GaSb (F-43m) with 6.25% of the Ga atoms replaced by Cd (1.1×10²¹ cm⁻³), neutral dopants in a periodic supercell, lattice constants fixed at the undoped r2SCAN+rVV10 values, without SOC by TASK on r²SCAN geometries (remark: not checked against measurements) => ε$_v$ − ε$_F$ for the undoped host with a jellium background at matched hole concentration 0.413 eV
Sb-doped 2H-MoTe$_2$ (P63/mmc) with 2.08% of Te sites substituted (5.4×10²⁰ cm⁻³), bulk layered structure, periodically repeated neutral impurities, r2SCAN+rVV10 lattice of the pure host, spin-orbit coupling not included by LAK on r²SCAN+rVV10 geometries (remark: not checked against measurements) => rigid-band E$_V$ − E$_F$ of the undoped host at the same hole density 0.121 eV, D(E$_F$) for rigid bands of the pure host at matched hole density 8.2e+21 per eV per cm³
InSb (F-43m) with Cd on 1.56% of the In sites (2.3×10²⁰ cm⁻³), periodic array of neutral dopants, at the undoped r2SCAN+rVV10 lattice, no spin-orbit coupling by LAK on r²SCAN geometries (remark: not checked against measurements) => depth of the Fermi level below the VBM 0.124 eV, energy difference between the conduction band edge and the Fermi level (E$_c$ − E$_F$) 0.460 eV
InAs (F-43m) with 6.25% of the In atoms replaced by Ca (1.1×10²¹ cm⁻³), neutral dopants in a periodic supercell, lattice constants fixed at the undoped r2SCAN+rVV10 values, without SOC by TASK on r²SCAN geometries (remark: not checked against measurements) => depth of the Fermi level below the VBM 0.231 eV, energy difference between the conduction band edge and the Fermi level (E$_c$ − E$_F$) 1.154 eV
GaAlAs$_2$ in the P-4m2 structure with 6.25% substitution of Al by Mg (6.8×10²⁰ cm⁻³), long-range-ordered alloy, regularly spaced neutral dopants, constrained to the pristine r2SCAN cell, no SO coupling by LAK on r²SCAN geometries (remark: not checked against measurements) => depth of the Fermi level below the VBM 0.172 eV, energy difference between the conduction band edge and the Fermi level (E$_c$ − E$_F$) 1.950 eV
ZnTe (F-43m) with 6.25% of the Zn atoms replaced by Na (1.1×10²¹ cm⁻³), neutral dopants in a periodic supercell, lattice constants fixed at the undoped r2SCAN+rVV10 values, without SOC by TASK on r²SCAN geometries (remark: not checked against measurements) => depth of the Fermi level below the VBM 0.217 eV, energy difference between the conduction band edge and the Fermi level (E$_c$ − E$_F$) 2.877 eV
bulk CdTe (F-43m) in which 6.25% of the tellurium sites are occupied by antimony (impurity density 9.0×10²⁰ cm⁻³), neutral dopants in a periodic supercell, lattice constants fixed at the undoped r2SCAN+rVV10 values, without SOC by HSE06 on r²SCAN geometries (remark: not checked against measurements) => ε$_v$ − ε$_F$ for the undoped host with a jellium background at matched hole concentration 0.209 eV
CdTe (F-43m) with P on 6.25% of the Te sites (9.0×10²⁰ cm⁻³), periodic array of neutral dopants, at the undoped r2SCAN+rVV10 lattice, no spin-orbit coupling by LAK on r²SCAN geometries (remark: not checked against measurements) => depth of the Fermi level below the VBM 0.182 eV, energy difference between the conduction band edge and the Fermi level (E$_c$ − E$_F$) 1.545 eV
AlAs (F-43m) with 6.25% of the As atoms replaced by C (1.4×10²¹ cm⁻³), periodically repeated neutral dopants, lattice constants fixed at the undoped r2SCAN values, no SOC by TASK on r²SCAN geometries (remark: not checked against measurements) => depth of the Fermi level below the VBM 0.204 eV, energy difference between the conduction band edge and the Fermi level (E$_c$ − E$_F$) 2.558 eV
BP (F-43m) with Ge on 1.56% of the P sites (6.7×10²⁰ cm⁻³), periodic array of neutral dopants, at the undoped r2SCAN lattice, no spin-orbit coupling by TASK on r²SCAN geometries (remark: not checked against measurements) => rigid-band E$_V$ − E$_F$ of the undoped host at the same hole density 0.260 eV, D(E$_F$) for rigid bands of the pure host at matched hole density 4e+21 per eV per cm³